First-principles data

| Compound | Space group | System | Theory | Remark | Result |
|---|---|---|---|---|---|
| clean Si(111)-2×2 with adatoms | - | reaction BCl3(g) → BCl2* + Cl* (dissociative adsorption; BCl2 goes to the Si rest atom and Cl to the Si adatom) at an adatom and the nearest rest atom (bare Si and bare Si), 1.54 nm² cell | transition-state theory on HSE06-D3(BJ)//r2SCAN+rVV10 | r2SCAN+rVV10 missed its lab check on barriers | base-10 logarithm of the forward reaction rate constant (s⁻¹) from the adsorbed complex at 400 °C 11.0; base-10 logarithm of the forward reaction rate constant (s⁻¹) from the adsorbed complex at 600 °C 11.4; base-10 logarithm of the forward reaction rate constant (s⁻¹) from the adsorbed complex at 800 °C 11.6; base-10 logarithm of the forward reaction rate constant (s⁻¹) from the adsorbed complex at 1000 °C 11.8 |
| metal-insulator-metal stack of monoclinic (010) HfO₂ with (001) TiN electrodes | - | O atom (bonded to 1 Hf at 1.93 Å, 1 Ti at 2.00 Å and 1 La at 2.18 Å; bonded to the added La; 1.9 Å into the monoclinic HfO2(010) from the electrode's outer plane) at La on Hf's site (2.8 Å into the monoclinic HfO2(010) from the electrode's outer plane) in a stack | r2SCAN ΔSCF | atoms' shifts narrowly missed their lab check; one small model of the interface; the stack has a lower, rebuilt form | change in the same atom's O 1s binding energy on introducing the defect -0.70 eV |
| non-crystalline ZrO₂ layer over a non-crystalline SiO₂ underlayer | - | mean line of the regular O atoms inside the amorphous SiO2 in a stack | r2SCAN ΔSCF on HSE06 geometries | one small model of the interface; includes this model's interface dipole | energy of the O 1s core level below the valence band maximum (VBM) of amorphous ZrO₂, calibrated to a single measured line 530.02 eV |
| amorphous In-Ga-Zn oxide (In:Ga:Zn = 10:1:1) | - | In atom (bonded to 4 O and 1 H; to 5 O without the defect; 2.08 Å from the defect) at an O vacancy holding one H (charge -1; as H on metal; the missing O was bonded to 3 In; nearest metals In at 2.1 Å, In at 2.1 Å, In at 3.1 Å, In at 3.6 Å and Ga at 3.7 Å) | r2SCAN | such values missed their lab check, which had only other elements; a learned potential made the glass; it may ionize in a larger cell; metals trap two of the electrons, and in HSE06 such forms are almost never as stable as charge +1; includes a lasting rearrangement of the glass | ¹¹⁵In nuclear quadrupole coupling constant (C_Q) -253 MHz; quadrupolar asymmetry parameter ηQ 0.39 |
| silanol-terminated SiO₂ (α-cristobalite, (101) face) with 4.9 single ≡Si–OH sites per nm² | - | C atom (bonded to H, 2 C and La; one of 12 alike) of intact adsorbed La(iPrCp)3, at a coverage of 0.61/nm² | r2SCAN ΔSCF on r2SCAN+rVV10 geometries | not checked against measurements; less sure, as electrons probably drifted into a level that the hole pulls down | core-level C 1s binding-energy shift (relative to C bonded to H, 2 C and La in gaseous La(iPrCp)3, 1.41, 1.42 and 2.85 Å from its heavy neighbours) -0.46 eV; final-state (screening) part of the C 1s shift (relative to C bonded to H, 2 C and La in gaseous La(iPrCp)3, 1.41, 1.42 and 2.85 Å from its heavy neighbours) -0.57 eV |
| transition state of the gas-phase ligand exchange Ru(Me-amd)2(CO)2 + BH3 → RuH(Me-amd)(CO)2 + BH2N(C(CH3)(NCH3))(CH3) | - | singlet path, step 2 of 2; Me-amd: N,N'-dimethylacetamidinate | ωB97X-D3(BJ) | - | absolute value of the imaginary frequency 316 cm^-1; total Hirshfeld charge of the reactant 1 fragment 0.12 e |
| gaseous SiH(SH) | - | name: hydrido(sulfanyl)silicon | ωB97X-D3(BJ) | - | distance from central Si to ligand H 1.519 Å; distance between Si and S 2.108 Å; angle subtended at Si by H and S 90 ° |
| amorphous Ga-Zn oxide (Ga:Zn = 5:1) | - | O atom (bonded to 3 Ga and 1 Zn; 2.99 Å from the defect) at interstitial H (charge -1; as a hydroxyl; nearest metals Ga at 2.4 Å, Ga at 2.4 Å, Zn at 2.9 Å, Ga at 2.9 Å and Ga at 3.3 Å) | r2SCAN | such values missed their lab check; a learned potential made the glass; metals trap two of the electrons, and in HSE06 such forms are almost never as stable as charge +1 | ¹⁷O quadrupole coupling C_Q (eQV_zz/h) 2.61 MHz; quadrupolar asymmetry parameter ηQ 0.36 |
| gaseous Zr(NH2)2 | - | name: diamidozirconium | r2SCAN-D4//ωB97X-D3(BJ) | not checked against measurements; a ground state's spin is unsure | IP_ad 5.92 eV; vertical electron affinity (VEA) 0.33 eV; EA_ad 0.40 eV |
| zincite (zinc monoxide) | - | - | PBEsol (partly with r2SCAN force constants) + 3- and 4-phonon and isotope scattering | not checked against measurements; the longest shear waves are probably too slow | mean inverse phonon lifetime at 0.5 THz and 300 K 5.6 ns⁻¹; mean inverse phonon lifetime at 1 THz and 300 K 8.6 ns⁻¹ |
| pair of neutral Ca and Tl atoms in vacuum | - | lowest-lying electronic state obtained | scalar-relativistic r2SCAN | - | energy of the next electron configuration found above the lowest at 0.3 Å separation 0.57 eV; energy of the next electron configuration found above the lowest at 0.35 Å separation 0.55 eV; energy of the next electron configuration found above the lowest at 0.45 Å separation 0.43 eV; energy of the next electron configuration found above the lowest at 0.5 Å separation 0.12 eV; energy of the next electron configuration found above the lowest at 0.6 Å separation 0.64 eV; energy of the next electron configuration found above the lowest at 0.8 Å separation 0.78 eV |
| threefold-coordinated Si with a dangling bond and three Si neighbours near the interface of SiO₂ with Si₀.₇₅Ge₀.₂₅(001) pseudomorphically strained to Si | - | 0.8 Å into the Si0.75Ge0.25 from interface 2, total charge 0, reaction: Si-H + HF → Si-F + H2 | r2SCAN+rVV10 | one path at one site in one model; not checked against measurements | ETS − EIS 1.42 eV; reverse barrier 1.77 eV; reaction energy (negative = exothermic) -0.35 eV |
| reaction Ti(N(CH3)2)2(NH)* + H* → Ti(N(CH3)2)(NH)* + HN(CH3)2* on N/Ti-terminated TiN(100) | - | - | RPBE//rev-vdW-DF2 | this method puts whole depositions too far uphill | reaction energy for separately adsorbed reactants and products 0.51 eV |
| gaseous MoO | - | - | PBE0-D3(BJ) | - | molecular dipole 3.24 D; energy of the highest occupied molecular orbital -5.27 eV; calculated energy difference between the LUMO and the HOMO 2.55 eV; zero point energy 5.8 kJ/mol; standard absolute molar entropy, 298 K 242 J/(mol K); harmonic wavenumber of the strongest infrared band 971 cm^-1 |
| the reaction CH3C(O)2CHC(CH2)O* → CH3C(O)2CHC(CH)O* + H* on Ru(10-15) | - | - | rev-vdW-DF2 | not checked against measurements | reaction energy for separately adsorbed reactants and products 0.42 eV |
| reaction Ti(CH3)2(Cp)* → Ti(CH3)2* + (Cp)* on Si-terminated C49-TiSi2(021) (axes a < c < b) | - | - | harmonic transition-state theory on optB88-vdW//rev-vdW-DF2 | the same calculation in rev-vdW-DF2 missed its lab check on barriers; a bond is so stretched that an adsorbate may be little more than its pieces | log10 of the backward rate constant in site⁻¹ s⁻¹ at 300 °C and unit coverages 4.4 |
| bond-breaking step SiH₄* → SiH₃* + H* on oxygen-precovered molybdenum (110), 10.7 O nm⁻² | - | simulation cell of 1.12 nm² in the surface plane | harmonic transition-state theory on rev-vdW-DF2 | this method missed its lab check on clean surfaces' barriers; an adsorbed state may be short-lived; it may split as it lands; the layer has a lower arrangement that the search missed | log₁₀ of the forward rate constant kf (s⁻¹) at 200 °C 7.5; log₁₀ of the forward rate constant kf (s⁻¹) at 300 °C 8.3; log₁₀ of the forward rate constant kf (s⁻¹) at 400 °C 8.9 |
| a-InGaZnO₄ (cooling rate 3 K/ps) | - | O atom (bonded to 1 In, 1 Ga and 2 Zn at 1.83 to 2.63 Å), quenched structure 8, no defects | r2SCAN | such values missed their lab check; a learned potential made the glass | ¹⁷O quadrupole coupling C_Q (eQV_zz/h) -4.30 MHz; quadrupolar asymmetry parameter ηQ 0.35 |
| product complex of the gas-phase ligand exchange Al(N(CH3)2)3 + AlH3 → AlH(N(CH3)2)2 + AlH2(N(CH3)2) | - | singlet state | r2SCAN-D4//ωB97X-D3(BJ) | not checked against measurements | enthalpy at 298 K with respect to the infinitely separated reactants -250.8 kJ/mol |
| adsorbed HCl on Si-terminated NiSi₂(111) | - | - | detailed balance with unit sticking on rev-vdW-DF2 | this method missed its lab check on binding energies | log₁₀ of the desorption rate coefficient in s⁻¹ at 200 °C 12.0; log₁₀ of the desorption rate coefficient in s⁻¹ at 300 °C 12.2; log₁₀ of the desorption rate coefficient in s⁻¹ at 400 °C 12.3 |
| B adatom on the Rh(111) surface with an initial F areal density of 13.9 nm⁻² | - | simulation cell of 1.01 nm² in the surface plane | RPBE//rev-vdW-DF2 | the same calculation in rev-vdW-DF2 missed its lab check on clean surfaces | reaction energy of formation from gaseous BH₃ and gaseous H₂ 0.87 eV; ΔΔE_ads vs. clean surface (positive = weaker binding) 1.83 eV |
| Gd-substituted wurtzite Ga₀.₇₅Sc₀.₂₅N (4.17% cation-site substitution) | - | zero external stress, random alloy modelled by one Ga₃₄Sc₁₂Gd₂N₄₈ SQS | r2SCAN+rVV10 | - | mass per unit volume 5.500 g/cm³; effective polar phonon frequency perpendicular to c 532 cm^-1; effective polar phonon frequency (∥ c) 462 cm^-1 |
| beta-Si3N4 | P63/m | As on N's site, on the N site with 3 Si neighbours at a mean 1.74 Å, net spin 1 μB at charge -3 and 0 μB at charge -4 | HISS | it has rearranged away from the named sites; one charge is never the lowest (negative U); an unsure charge correction; such values missed their lab check | E(q = -3, Req of q = -4) − E(q = -3, Req of q = -3) 1.09 eV; Huang–Rhys S of the final charge state -3 after a vertical transition at the geometry of charge state -4 40; ħΩ (charge -3, -3/-4 configuration coordinate) 23 meV; E(q = -4, Req of q = -3) − E(q = -4, Req of q = -4) 1.08 eV; Huang–Rhys S of the final charge state -4 after a vertical transition at the geometry of charge state -3 35; ħΩ (charge -4, -3/-4 configuration coordinate) 27 meV |
| monoclinic AlAu | P2₁/m | native Al interstitial, angle between the a and c axes of 92° | RPBE + defect scattering theory | not checked against measurements | direction-averaged residual resistivity per atomic percent in the dilute limit 7.65 μΩ cm per at.% |
| amorphous In-Ga-Zn-O (In:Ga:Zn = 1:3:2) | - | O atom (bonded to 1 In, 1 Ga and 1 Zn; 3.12 Å from the defect) at an O vacancy (charge +2; the missing O was bonded to 2 In, 1 Ga and 1 Zn; nearest metals Ga at 2.1 Å, In at 2.3 Å, Zn at 2.5 Å, In at 2.7 Å and Ga at 3.6 Å) | r2SCAN | such values missed their lab check; a learned potential made the glass; includes a lasting rearrangement of the glass | ¹⁷O quadrupole coupling C_Q (eQV_zz/h) 4.95 MHz; quadrupolar asymmetry parameter ηQ 0.70 |
| Ir | Fm-3m | free-standing 1.09 nm thick (110) film, 8 atomic layers, with 9.5 N atoms/nm² adsorbed in an ordered layer on the top face, 300 K, current along [001] | PBEsol on rescaled r2SCAN geometries | not checked against measurements | width-normalized ballistic conductance 14.4 G₀/nm; area-normalized ballistic conductance 1.03 ×10¹⁵ S/m²; (G_bal/A)/(G_bal/A)_bulk 0.500; ratio of electrical conductivity to that of the bulk for a common constant relaxation time 0.210 |
| orthorhombic platinum monogermanide | - | relaxed using the r2SCAN functional, b the shortest axis and c the longest | r2SCAN | - | (ρ₀λ)_a, constant mean free path 18.8 ×10⁻¹⁶ Ω m²; ρλ along the b axis at constant λ 16.2 ×10⁻¹⁶ Ω m²; ρ₀λ product along c (constant mean free path approximation) 20.5 ×10⁻¹⁶ Ω m²; ρλ product (constant mean free path, from the direction-averaged conductivity) 18.4 ×10⁻¹⁶ Ω m² |
| freestanding (010)-oriented HfO₂ thin film 6 cation layers thick, cut from the ferroelectric orthorhombic Pca2_1 phase | - | c-axis polarization, 4 H₂O added to each side of the slab, in-plane cell area 26 Å² | one-shot HSE06 on r2SCAN+rVV10 orbitals and geometries | not checked against measurements; some molecules are loosely bound and turn easily; sensitive to the arrangement of H; the k-mesh can miss a band edge | ionisation energy (mean of both faces) 8.66 eV; depth of the conduction band minimum below the vacuum level, averaged over both faces 2.32 eV; calculated energy band gap (counting any surface states) 6.3 eV |
| Ga₂O₃ with an amorphous structure | - | O atom (neighbours Ga at 1.82 Å (which has 4 O), Ga at 1.83 Å (4 O); H at 2.03 Å; 2.03 Å from the defect) with the most spin in its sphere at interstitial H (charge 0; as H on metal; nearest metals Ga at 1.8 Å, Ga at 2.2 Å, Ga at 2.6 Å, Ga at 2.8 Å and Ga at 3.4 Å) | HSE06 on r2SCAN geometries | a learned potential made the glass; this form is never the stable one in HSE06 | s contribution to the local spin moment in the PAW sphere 0.006 electrons; p-projected spin density integrated over the atomic PAW sphere 0.336 electrons |
| an intermediate of the gas-phase protolysis SiH3N(CH3)2 + HI → SiH3I + HN(CH3)2 | - | singlet, whose only reacting bonds are the old Si-N and the new H-N | PW6B95-D3(BJ)//ωB97X-D3(BJ) | not checked against measurements | enthalpy at 298 K with respect to the infinitely separated reactants -34.6 kJ/mol |
| free-standing 2H-MoTe₂ monolayer containing N_Te next to V_Te in the opposite Te sublayer | - | - | HSE06 | the defect holds the carrier little better than the perfect sheet does; such values missed their lab check | (-1/-2) double acceptor level above the valence band 1.89 eV; (-1/-2) double acceptor level below the conduction band -0.32 eV; absolute (-1/-2) transition level (vacuum level = 0) -3.32 eV |
| clean Si₀.₅Ge₀.₅(100) p(2x2) slab with tilted dimers | - | one impact of a neutral 25 eV Ar atom, incident along the normal, on a line that passes 0.80 Å from Ge at the top and 1.81 Å from Ge 1.5 Å below the top, slab at 0 K | r2SCAN molecular dynamics | not checked against measurements; one trajectory, not a mean | outgoing kinetic energy of the scattered argon projectile 4.76 eV; retained energy fraction of reflected Ar 19.0 %; angle of reflection θr of Ar relative to the normal 25 °; deflection angle of the reflected Ar from its incoming direction 155 ° |